Compound	Space group	Functional	Formation enthalpy [eV per atom]
Nb3W3Ga2	R32	DFT-r2SCAN	-0.1